Crystal, Space group, Method, a-axis lattice constant [Å], Unit-cell edge length c [Å], Crystal density [g/cc], Average nearest-neighbor distance [Å], Shortest center-to-vertex distance in the Zn coordination polyhedron [Å], Longest center-to-vertex distance in the Zn coordination polyhedron [Å]
Mg2CdZnS4, P3m1, HSE06, 4.001, 26.14, 3.250, 2.427, 2.348, 2.420